Simulation summary

Task: estimate the r2SCAN result for V5Mo4Ru in P4/mmm.
Answer: field gradient Vzz (Ru) -5.43 ×10²¹ V/m², field gradient's asymmetry (Ru) 0.00, quadrupole coupling size (Ru) 60.4 MHz and highest NQR line (Ru) 18.1 MHz

Task: estimate the r²SCAN+U shifted to the HSE06 gap result for BaNi2In8O15 in Cmc21.
Answer: refractive index at long wavelengths 2.00, electronic permittivity 4.02, refractive index at 589 nm 2.06, birefringence at long wavelengths 0.020, birefringence at 589 nm 0.021 and Abbe number 24

Task: estimate the r2SCAN result for SrPt4Bi in F-43m.
Answer: wavelength (dip in reflectance) 570 nm and reflectance (dip in reflectance) 46 %

Q: What does r²SCAN+U give for Ba2CoNpO6 in Fm-3m?
A: The electrons per atom (filled shells, Ba 5p) is 5.9, the band centre from the valence band top (filled shells, Ba 5p) is -11.24 eV, the electrons per atom (filled shells, Co 3d) is 7.1, the band centre from the valence band top (filled shells, Co 3d) is -2.55 eV, the electrons per atom (filled shells, Np 6d) is 1.8 and the band centre from the valence band top (filled shells, Np 6d) is -3.58 eV.

Task: estimate the r2SCAN result for CuAuSe3 in Pnma.
Answer: mean Bader basin volume (Cu) 14.5 Å³, mean Bader basin volume (Au) 23.1 Å³ and mean Bader basin volume (Se) 25.9 Å³

Q: What does r2SCAN give for Na2Ca2IrO6 in C2/m?
A: The electron mass (along a) is 3.5 m_e and the electron mass (along b) is 28 m_e.

Q: What does r2SCAN give for Mg2NiIr3Sn4 in P-4m2?
A: The states at Fermi level with spin-orbit coupling is 0.41 per eV per atom.

Task: estimate the r²SCAN+U result for SrCa7Mn6Ti2O20 in P1.
Answer: mean Bader basin volume (Sr) 16.2 Å³, mean Bader basin volume (Ca) 12.1 Å³, mean Bader basin volume (Mn) 9.8 Å³, mean Bader basin volume (Ti) 8.4 Å³ and mean Bader basin volume (O) 14.5 Å³